DFT results

With r²SCAN+rVV10, we obtain for a surface Hf atom (bonded to 6 O, and to Cl of the adsorbate; 1.1 Å below the adsorbate-free surface's top heavy atom) beside the adsorbed product of the step O-H* + HfCl4 → O-HfCl3* + HCl on hydroxyl-covered monoclinic HfO2(001) with a bridging OH density of 7.6 × 10¹⁴ cm⁻² (at a coverage of 0.95/nm²) (remark: the product may have lower forms) a minimum Hf–O bond length of 1.99 Å, a Hf-O bond length (max) of 2.29 Å and an interatomic distance of the Hf-Cl bond (substrate to adsorbate) of 2.87 Å.

Calculations on the reaction AlH2(N(CH3)3)* → AlH(N(CH3)3)* + H* on Ni(111) with harmonic transition-state theory on optB88-vdW//rev-vdW-DF2 (remark: the same calculation in rev-vdW-DF2 missed its lab check on barriers) yield a log10 k_fwd (s⁻¹) at 200 °C of 13.0, a log10 k_fwd (s⁻¹) at 300 °C of 13.1, a log10 k_fwd (s⁻¹) at 400 °C of 13.1 and a log10 kb (s⁻¹ per site, unit coverages) at 300 °C of 11.5.

With r²SCAN-D4//ωB97X-D3(BJ), we obtain for dissociative electron attachment to gas-phase GaH2F yielding F⁻ and GaH2 (remark: not checked against measurements) a thermochemical threshold at 0 K of 2.33 eV.

Calculations on gaseous GeCl3(NEtMe) (name: trichloro(ethylmethylamino)germane) with ωB97M-V//ωB97X-D3(BJ) (remark: not checked against measurements) yield an ionization energy without geometry relaxation of 8.99 eV, an EA (adiabatic) of 1.38 eV and a vertical photodetachment energy of the anion of 3.12 eV.

With B2GP-PLYP-D3(BJ)//ωB97X-D3(BJ), we obtain for gas-phase dissociative attachment (e + In(CF3)3 → CF3 + In(CF3)2⁻) (remark: not checked against measurements) a thermochemical threshold at 0 K of -0.59 eV.

With r²SCAN ΔSCF, we obtain for a zirconium-for-silicon substitution next to an oxygen interstitial (Zr_{Si}–O_{i}) in low quartz (silicon dioxide) (charge 0, atom: Zr with 5 O at 1.94 to 2.17 Å, part of the defect) (remark: such values missed their lab check, which had only other elements) a ΔEB(Zr 3d) relative to Zr_Si (q = 0) of 0.03 eV, an initial-state contribution to the Zr 3d core-level shift relative to substitutional Zr on the Si site in charge state 0 of 0.11 eV and a core-hole screening contribution to the Zr 3d binding-energy shift with respect to substitutional Zr_Si with charge 0 of -0.08 eV.

Calculations on a boron-for-tungsten substitution (B_{W}) in 2H-tungsten diselenide (P6_3/mmc, #194) (atoms exchanged with reservoirs of the pure elements) with HSE06 (remark: a hybrid suits this metal reservoir poorly; not checked against measurements) yield a defect formation enthalpy with the Fermi energy at midgap of 4.89 eV, a preferred defect charge q with the electron chemical potential at mid-gap of -1 e, a formation energy (charge 0, Fermi level at VBM) of 5.09 eV, a formation energy (charge -1, Fermi level at VBM) of 5.65 eV and a formation energy (charge -2, Fermi level at VBM) of 6.75 eV.

With transition-state theory on rev-vdW-DF2//r²SCAN+rVV10 (no better than guessing on published processes), we obtain for the initial uptake of Mo(C6H6)2 after the inhibitor aniline (100 Pa; a layer with a one-molecule gap in each cell wherever it stays) on bare TiN(100) versus amorphous Al2O3 with 7.2 OH per nm² (precursor gas at 10 Pa) (remark: this method missed its lab check on sticking probabilities; first steps on ideal surfaces, not a film's selectivity; one patch of a glass that a learned potential made; the slab has a lower form; this approach missed its lab check on selectivity; uptake on TiN(100) is rough) an orders of magnitude in uptake-rate ratio, TiN(100) over Al2O3, at 150 °C of 7.4, an orders of magnitude in uptake-rate ratio, TiN(100) over Al2O3, at 250 °C of 5.8 and an orders of magnitude in uptake-rate ratio, TiN(100) over Al2O3, at 350 °C of 4.7.

Calculations on Pu2C3-type lanthanum sesquicarbide with r2SCAN yield a length of lattice vector a of 8.836 Å. Experiment gives it a = 8.82 Å (Pu2C3 type).

Calculations on Cu(111) under a methylated silica monolayer that faces it with 2 methyl groups and 2 hydroxyl groups per Si8O12 cell (low-k dielectric model) with rev-vdW-DF2 (remark: not checked against measurements; an idealized interface) yield a work of adhesion of 0.163 J m-2.

Calculations on an interstitial O2 molecule in amorphous InGaZnO4 (cooled at 270 K/ps) (Fermi level at the conduction band minimum, against O2 gas) with HSE06 (relaxed in HSE06) (remark: a learned potential made the glass; not checked against measurements, and a related check on crystals missed; without dispersion) yield a site-to-site spread (1σ) in formation energy next to voids for charge state 0 of 0.36 eV, a site-to-site spread (1σ) in formation energy next to voids for charge state -1 of 0.27 eV and a site-to-site spread (1σ) in formation energy next to voids for charge state -2 of 0.37 eV.

With rev-vdW-DF2, we obtain for the band of the rock of GeH3 bonded to Si (mixed with the motion of the slab's own bonds; 2 modes per cell) at the reacting site after the step GeH4(g) → GeH3* + H* (at two bonded surface atoms (bare Si and bare Si)) on Si(110) covered with hydrogen except at the reacting site (slab model with a cell area of 1.3 nm²) (remark: not checked against measurements; the product may have lower forms) an integrated IR absorption intensity per cell, polarised along the surface normal of 1.0 km/mol.